Computed values

HSE predicts that a Ga vacancy with added 3 H near the interface of pseudomorphic Al0.25Ga0.75N on GaN(0001) (4.2 Å into the Al0.25Ga0.75N from interface 1, the Ga face, (0001), of GaN against Al0.25Ga0.75N) (remark: one site in one model; the defect moves or rebonds away from this site; not checked against measurements) has a binding energy (positive if bound) relative to 3 free H atoms (Fermi level at the VBM of GaN) of 12.19 eV.